DFT (r2SCAN) run on Ba₂MnCoO₆ in P3̄m1, no. 164 finished: average DOS within approximately ±0.4 eV of the Fermi level = 0.422 states/eV per atom, electron spin polarization in an energy window around E_F = -62.04 %, largest atomic spin magnetic moment = 2.734 μ_B
GFN1-xTB (tight binding) run on CSi₃ in P3m1, no. 156 finished: average DOS within approximately ±0.4 eV of the Fermi level = 0.112 states/eV per atom
DFT-PBE run on rock-salt TiC in Fm-3m, neutral C interstitial, 32-atom cell finished: average DOS within approximately ±0.4 eV of the Fermi level = 0.183 states/eV per atom
DFT (LDA) run on ZrSSe in P6₃mc, no. 186 (remark: doubtful) finished: average DOS within approximately ±0.4 eV of the Fermi level = 0.302 states/eV per atom
DFT (r2SCAN) run on AgAl₅ in C2/m, no. 12, Sn dopant on an Al site (Sn_Al) (next to 2 Ag and 10 Al), 1 out of 30 finished: average DOS within approximately ±0.4 eV of the Fermi level = 0.342 states/eV per atom
DFT-PBE run on NiAs-type SnCu, neutral Cu-site vacancy (V_Cu), cell size N_atoms = 32 finished: average DOS within approximately ±0.4 eV of the Fermi level = 0.309 states/eV per atom
LAK run on Mg₁₇La₂ in P6₃/mmc, no. 194 finished: average DOS within approximately ±0.4 eV of the Fermi level = 0.394 states/eV per atom
DFT (r2SCAN) run on CoPt₂NiAl₄ in Amm2, no. 38, neutral Co-on-Al antisite defect (Co_Al) (site 1 of 2), +1.5% biaxial epitaxial strain on (001) (ordered-phase indexing), 32-atom simulation cell finished: average DOS within approximately ±0.4 eV of the Fermi level = 0.387 states/eV per atom, electron spin polarization in an energy window around E_F = -17.92 %, net spin magnetic moment per cell = 7.769 μ_B, largest atomic spin magnetic moment = 1.820 μ_B
DFT (LDA) run on TiSb₂ in I4/mcm, no. 140, neutral Sb-site vacancy (V_Sb), cell size N_atoms = 24 finished: average DOS within approximately ±0.4 eV of the Fermi level = 0.631 states/eV per atom
DFT-PBE run on GdYSb₂ in R3̄m, no. 166 finished: average DOS within approximately ±0.4 eV of the Fermi level = 0.347 states/eV per atom, electron spin polarization in an energy window around E_F = -46.94 %, largest atomic spin magnetic moment = 6.958 μ_B
DFT-PBE run on CoCuSi₄ in R3̄m, no. 166 finished: average DOS within approximately ±0.4 eV of the Fermi level = 0.295 states/eV per atom
WC run on InGa₃Al₂As₄N₂ in Cm, no. 8 finished: average DOS within approximately ±0.4 eV of the Fermi level = 0.067 states/eV per atom, ΔH_mix relative to InGa₃Al₂N₆ (Cm) and InGa₃Al₂As₆ (Cm) = 170.4 meV atom⁻¹
DFT-PBEsol run on TlInBi2 in Pmma finished: average DOS within approximately ±0.4 eV of the Fermi level = 0.485 states/eV per atom
DFT-PBEsol run on NaCl-type SnSb finished: average DOS within approximately ±0.4 eV of the Fermi level = 0.469 states/eV per atom
DFT-PBE run on TiRu3O8 in Immm finished: average DOS within approximately ±0.4 eV of the Fermi level = 0.636 states/eV per atom
DFT-PBE run on Ti₄O₅ in I4/m, no. 87, N dopant on an O site (N_O) (5-fold site), 1 out of 20 finished: average DOS within approximately ±0.4 eV of the Fermi level = 0.432 states/eV per atom
DFT-PBE run on Cu3Au-type PdAu₃, neutral native Pd interstitial (Pdᵢ), cell size N_atoms = 32 finished: average DOS within approximately ±0.4 eV of the Fermi level = 0.404 states/eV per atom
DFT-PBEsol run on CoNiSi₄ in P4/mmm, no. 123, Ge dopant on a Si site (Ge_Si), 25% Ge substitution finished: average DOS within approximately ±0.4 eV of the Fermi level = 0.209 states/eV per atom
RPBE run on Cu in Fm-3m, neutral N interstitial, 27-atom cell finished: average DOS within approximately ±0.4 eV of the Fermi level = 0.296 states/eV per atom
DFT (r2SCAN) run on WMoAl₁₀ in P312, no. 149, neutral Al-site vacancy (V_Al) (site 3 of 5), cell size N_atoms = 36 (remark: doubtful: the average over energy may be far from the value at the Fermi level itself, and can even change the other way) finished: average DOS within approximately ±0.4 eV of the Fermi level = 0.251 states/eV per atom
DFT-PBE run on Hf3ZrCN3 in R3m, neutral Hf vacancy (site 2 of 3), 32-atom cell finished: average DOS within approximately ±0.4 eV of the Fermi level = 0.227 states/eV per atom
DFT (r2SCAN) run on Laves phase CsBi₂ in Fd3̄m, no. 227 (remark: doubtful) finished: average DOS within approximately ±0.4 eV of the Fermi level = 0.326 states/eV per atom
DFT (LDA) run on CrMoN2 in P3m1 finished: average DOS within approximately ±0.4 eV of the Fermi level = 0.543 states/eV per atom
PBE+D3(BJ) run on Sn₂Te₂SSe in Cm, no. 8 finished: average DOS within approximately ±0.4 eV of the Fermi level = 0.382 states/eV per atom, ΔH_mix relative to Sn₂S₃Se (Cm) and Sn₂Te₃Se (Cm) = 40.95 meV atom⁻¹
DFT-PBEsol run on NbSiC2 in Pm finished: average DOS within approximately ±0.4 eV of the Fermi level = 0.313 states/eV per atom
MS2 run on MoSeTe in Pmn21 finished: average DOS within approximately ±0.4 eV of the Fermi level = 0.286 states/eV per atom
DFT (LDA) run on CaMn₅S₆ in C2/m, no. 12 (remark: not the ground state) finished: average DOS within approximately ±0.4 eV of the Fermi level = 0.473 states/eV per atom, electron spin polarization in an energy window around E_F = 3.20 %, largest atomic spin magnetic moment = 4.269 μ_B
LAK run on In₃P₂As in P3̄m1, no. 164, Cd dopant on an In site (Cd_In) (next to 3 As and 3 P), 16.7% Cd substitution finished: average DOS within approximately ±0.4 eV of the Fermi level = 0.452 states/eV per atom
r2SCAN+rVV10 run on Pt₅SbSi in P4/mmm, no. 123 finished: average DOS within approximately ±0.4 eV of the Fermi level = 0.380 states/eV per atom
DFT-PBE run on GaAlNAs in P3m1, no. 156 finished: average DOS within approximately ±0.4 eV of the Fermi level = 0.086 states/eV per atom
DFT-PBEsol run on AgCoAl in I4mm, no. 107 finished: average DOS within approximately ±0.4 eV of the Fermi level = 0.601 states/eV per atom
DFT-PBEsol run on Na₄CaCS in P6̄m2, no. 187, P dopant on a S site (P_S), 1 out of 4 finished: average DOS within approximately ±0.4 eV of the Fermi level = 0.242 states/eV per atom